a-InGaZnO4 model prepared by cooling at 3 K/ps, Ga atom (bonded to 4 O; 2.96 Å from the defect) at an O vacancy holding one H (charge -1; as H on metal; the missing O was bonded to 1 Ga and 2 Zn; nearest metals Ga at 1.8 Å, Zn at 2.0 Å, Zn at 2.7 Å, Ga at 3.0 Å and Ga at 3.3 Å) / LAK on r²SCAN geometries (remark: such values missed their lab check; a learned potential made the glass; metals trap two of the electrons, and in HSE06 such forms are almost never as stable as charge +1; includes a lasting rearrangement of the glass) / ⁷¹Ga QCC (C_Q): 14.5 MHz